Computed values

formula	symmetry	theory	remark	enthalpy of mixing ΔH_mix from the P4/mmm end members LaCr2Si2C and LaCr2Ge2C [meV per atom]
tetragonal La2Cr4Si3GeC2	I4mm	r²SCAN	doubtful: it includes the strain energy of another functional's geometry	2.337
La2Cr4SiGe3C2	I4mm	r²SCAN	doubtful: it includes the strain energy of another functional's geometry	2.217
LaCr2SiGeC	P4mm	HSE	doubtful: it includes the strain energy of another functional's geometry	3.541